Simulation summary

Within DD-r2SCAN, the C_O–P_Si center in α-quartz SiO2 (lowest-energy structure taken separately for each charge) (remark: not checked against measurements) is found to have a relaxation volume ΔV_rel of the +1 charge state, Fermi energy at the valence band edge of -0.6 Å³ and a relaxation volume at charge +1, Fermi level at the bottom of the conduction band of 20.1 Å³.

Within HSEsol, the Hf_Y–V_O center in bixbyite Y2O3 (lowest-energy structure taken separately for each charge) (remark: not checked against measurements) is found to have a relaxation volume ΔV_rel of the -1 charge state, Fermi energy at the valence band edge of -0.3 Å³, a relaxation volume at charge -1, Fermi level at the bottom of the conduction band of -4.6 Å³, a lowest (most negative or least positive) strain derivative of the formation energy among defect orientations, (001) biaxial tension, charge state -1, Fermi level at the valence band maximum of -6 meV/%, a (dE_f/dε_∥)_max over orientations, (001) biaxial strain, tension positive, q = -1, E_F = E_VBM of 13 meV/%, a lowest slope of formation energy vs. tensile strain among defect orientations, uniaxial stress along [110], charge -1, Fermi level at the valence band maximum of -30 meV/% and a max ∂E_form/∂ε for [110] uniaxial stress, tension positive, maximum taken over orientations, charge state q = -1, ε_F = VBM of 40 meV/%.

Within r²SCAN, Si on Ge's site next to a vacancy of O in rutile GeO2 (P42/mnm) (in its lowest form at each charge) (remark: not checked against measurements) is found to have a relaxation volume ΔV_rel of the +2 charge state, Fermi energy at the valence band edge of -0.6 Å³, a relaxation volume at charge +2, Fermi level at the bottom of the conduction band of 15.8 Å³, a dE_f/dε_∥ ((001) biaxial strain, tension positive, charge state +2, E_F = E_VBM) of -8 meV/% and a slope of defect formation energy vs. tensile strain, uniaxial stress along [100], charge +2, Fermi level at the valence band edge of -2 meV/%.

The Sr_Hf–W_Hf center in m-HfO2 (lowest-energy structure taken separately for each charge) was studied in HSE06 (remark: not checked against measurements), where its defect relaxation volume for q = 0 equals 7.9 Å³, its biaxial strain coefficient of the formation energy, (001) plane, tensile strain positive, charge state q = 0 equals -162 meV/% and its strain coefficient of the formation energy for uniaxial stress along [100], tension positive, charge state q = 0 equals -68 meV/%.

Within r²SCAN, Mn_i in cubic GaAs (most stable configuration on the diffusion path) (remark: a rival form or path lies close; this method missed its lab check) is found to have a relaxation volume ΔV_rel of the +1 charge state, Fermi energy at the valence band edge of 16.6 Å³ and a relaxation volume at charge +1, Fermi level at the bottom of the conduction band of 34.4 Å³.

Within r²SCAN, an added Sc atom in Al3Sc (Pm-3m) (having taken the site of one Al, which it pushed off) is found to have a relaxation volume in a 216-site supercell of 37.8 Å³ and a shortest defect–Al distance of 2.81 Å.

The F_O–Sr_Zr center in monoclinic ZrO2 (P21/c, no. 14) (lowest-energy structure taken separately for each charge) was studied in r²SCAN (remark: not checked against measurements), where its relaxation volume ΔV_rel of the -1 charge state, Fermi energy at the valence band edge equals 13.6 Å³, its relaxation volume at charge -1, Fermi level at the bottom of the conduction band equals 13.4 Å³, its dE_f/dε_∥ ((001) biaxial strain, tension positive, charge state -1, E_F = E_VBM) equals -224 meV/% and its slope of defect formation energy vs. tensile strain, uniaxial stress along [100], charge -1, Fermi level at the valence band edge equals -112 meV/%.

Within DD-r2SCAN, F on N's site next to Fe on Ga's site in wurtzite GaN (P63mc) (in its lowest form at each charge) (remark: not checked against measurements) is found to have a relaxation volume ΔV_rel of the +1 charge state, Fermi energy at the valence band edge of 7.5 Å³, a relaxation volume at charge +1, Fermi level at the bottom of the conduction band of 13.6 Å³, a dE_f/dε_∥ ((001) biaxial strain, tension positive, charge state +1, E_F = E_VBM) of -191 meV/%, a lowest slope of formation energy vs. tensile strain among defect orientations, uniaxial stress along [100], charge +1, Fermi level at the valence band maximum of -68 meV/% and a max ∂E_form/∂ε for [100] uniaxial stress, tension positive, maximum taken over orientations, charge state q = +1, ε_F = VBM of -57 meV/%.

The Be_B–V_B center in BN (F-43m, no. 216) (most stable configuration on the diffusion path) was studied in PBEsol (remark: the pair may not be bound; not checked against measurements), where its relaxation volume ΔV_rel of the -4 charge state, Fermi energy at the valence band edge equals 7.0 Å³ and its relaxation volume at charge -4, Fermi level at the bottom of the conduction band equals 5.2 Å³.

Within r²SCAN, a Mg atom occupying a Si lattice site adjacent to a vanadium atom occupying a Si lattice site in 4H-SiC (lowest-energy structure taken separately for each charge) (remark: not checked against measurements) is found to have a defect relaxation volume for q = 0 of 9.5 Å³, a biaxial strain coefficient of the formation energy, (001) plane, tensile strain positive, charge state q = 0 of -254 meV/%, a lowest slope of formation energy vs. tensile strain among defect orientations, uniaxial stress along [100], charge 0 of -156 meV/% and a dE_f/dε for uniaxial stress ∥ [100] (ε > 0 in tension, q = 0, max. over orientations) of -74 meV/%.

Fe_Hf in HfSiO4 (I41/amd, no. 141) (lowest-energy structure taken separately for each charge) was studied in DD-r2SCAN (remark: not checked against measurements), where its relaxation volume ΔV_rel of the -2 charge state, Fermi energy at the valence band edge equals 4.2 Å³ and its relaxation volume at charge -2, Fermi level at the bottom of the conduction band equals -3.6 Å³.

The Si_Al–V_Al center in rhombohedral LaAlO3 (R-3c, no. 167) (lowest-energy structure taken separately for each charge) was studied in DD-r2SCAN (remark: rough, as the host's stress is far from linear; not checked against measurements), where its relaxation volume ΔV_rel of the -2 charge state, Fermi energy at the valence band edge equals 3.6 Å³, its relaxation volume at charge -2, Fermi level at the bottom of the conduction band equals 6.2 Å³, its dE_f/dε_∥ ((001) biaxial strain, tension positive, charge state -2, E_F = E_VBM) equals -64 meV/%, its lowest slope of formation energy vs. tensile strain among defect orientations, uniaxial stress along [100], charge -2, Fermi level at the valence band maximum equals -22 meV/% and its max ∂E_form/∂ε for [100] uniaxial stress, tension positive, maximum taken over orientations, charge state q = -2, ε_F = VBM equals -2 meV/%.

Within HSE06, Cl on O's site next to Zn on Ga's site in beta-Ga2O3 (C2/m) (in its lowest form at each charge) (remark: not checked against measurements) is found to have a relaxation volume ΔV_rel of the +1 charge state, Fermi energy at the valence band edge of 13.2 Å³ and a relaxation volume at charge +1, Fermi level at the bottom of the conduction band of 20.6 Å³.

He at a vacancy trap site in Pd (Fm-3m, no. 225) (He coordinated by 12 Pd) was studied in r²SCAN (remark: run without spin, though r2SCAN would give the crystal moments; rough, from a coarse k-mesh), where its Ω_rel equals -2.2 Å³.

Within r²SCAN, Ar_i migration in Ru2Al3 intermetallic (I4/mmm, no. 139) (Ar adjacent to 2 Ru and 3 Al at the highest saddle for diffusion parallel to the (001) plane) (remark: rough, from a coarse k-mesh) is found to have an Ω_rel of 28.7 Å³.

Within r²SCAN, the O_As–Si_Al center in zinc-blende AlAs (lowest-energy structure taken separately for each charge) (remark: not checked against measurements) is found to have a defect relaxation volume for q = 0 of -26.2 Å³, a biaxial strain coefficient of the formation energy, (001) plane, tensile strain positive, charge state q = 0 of 130 meV/%, a lowest slope of formation energy vs. tensile strain among defect orientations, uniaxial stress along [110], charge 0 of 0 meV/% and a dE_f/dε for uniaxial stress ∥ [110] (ε > 0 in tension, q = 0, max. over orientations) of 128 meV/%.

The Ag_Zn–H_i center in zinc-blende ZnS (lowest-energy structure taken separately for each charge) was studied in HSE06 (remark: the pair may not be bound; not checked against measurements), where its relaxation volume ΔV_rel of the -2 charge state, Fermi energy at the valence band edge equals 13.4 Å³, its relaxation volume at charge -2, Fermi level at the bottom of the conduction band equals -6.8 Å³, its lowest (most negative or least positive) strain derivative of the formation energy among defect orientations, (001) biaxial tension, charge state -2, Fermi level at the valence band maximum equals -53 meV/%, its (dE_f/dε_∥)_max over orientations, (001) biaxial strain, tension positive, q = -2, E_F = E_VBM equals -50 meV/%, its lowest slope of formation energy vs. tensile strain among defect orientations, uniaxial stress along [110], charge -2, Fermi level at the valence band maximum equals -38 meV/% and its max ∂E_form/∂ε for [110] uniaxial stress, tension positive, maximum taken over orientations, charge state q = -2, ε_F = VBM equals -13 meV/%.

The rearranged defect that replaces one Al with C in PtAl2 intermetallic (Fm-3m, no. 225) was studied in r²SCAN, where its relaxation volume in a 192-site supercell equals -11.6 Å³, its shortest defect–Al distance equals 2.07 Å and its Bader charge on the C point-defect atom equals -2.45 e.

F on O's site next to N on O's site in Si2N2O (Cmc21) (in its lowest form at each charge) was studied in r²SCAN (remark: not checked against measurements), where its defect relaxation volume for q = 0 equals 3.6 Å³, its biaxial strain coefficient of the formation energy, (001) plane, tensile strain positive, charge state q = 0 equals -72 meV/% and its strain coefficient of the formation energy for uniaxial stress along [100], tension positive, charge state q = 0 equals -43 meV/%.

Within r²SCAN, O bound to the C vacancy in niobium carbide NbC (Fm-3m, no. 225) (O coordinated by 6 Nb) (remark: rough, from a coarse k-mesh) is found to have an Ω_rel of 1.0 Å³.

The Be_Ga–S_As center in CuAu-type InGaAs2 (ordered alloy, ground-state structure in each charge state) was studied in r²SCAN (remark: not checked against measurements), where its defect relaxation volume for q = 0 equals -17.4 Å³, its biaxial strain coefficient of the formation energy, (001) plane, tensile strain positive, charge state q = 0 equals 72 meV/%, its min ∂E_form/∂ε for uniaxial stress along tetragonal [100], tension positive, minimum taken over orientations, charge state q = 0 equals 31 meV/% and its formation energy change per unit tensile strain under uniaxial stress along [100] (tetragonal axes), highest value over orientations, q = 0 equals 40 meV/%.

Within DD-r2SCAN, O on F's site next to Y on Ca's site in CaF2 (Fm-3m) (in its lowest form at each charge) (remark: not checked against measurements) is found to have a relaxation volume ΔV_rel of the +1 charge state, Fermi energy at the valence band edge of 2.5 Å³ and a relaxation volume at charge +1, Fermi level at the bottom of the conduction band of 13.8 Å³.

Within DD-r2SCAN, B on Si's site next to Bi on Si's site in diamond cubic Si (Fd-3m) (in its lowest form at each charge) is found to have a defect relaxation volume for q = 0 of -1.4 Å³, a biaxial strain coefficient of the formation energy, (001) plane, tensile strain positive, charge state q = 0 of 11 meV/%, a lowest slope of formation energy vs. tensile strain among defect orientations, uniaxial stress along [110], charge 0 of -3 meV/% and a dE_f/dε for uniaxial stress ∥ [110] (ε > 0 in tension, q = 0, max. over orientations) of 13 meV/%.

Within HSE06, the La_Hf–N_O center in hafnium zirconium oxide HfZrO4 (Pc, no. 7) (ordered alloy, ground-state structure in each charge state) (remark: not checked against measurements) is found to have a relaxation volume ΔV_rel of the +2 charge state, Fermi energy at the valence band edge of 17.5 Å³, a relaxation volume at charge +2, Fermi level at the bottom of the conduction band of 21.0 Å³, a dE_f/dε_∥ ((001) biaxial strain, tension positive, charge state +2, E_F = E_VBM) of -372 meV/% and a slope of defect formation energy vs. tensile strain, uniaxial stress along [100], charge +2, Fermi level at the valence band edge of -167 meV/%.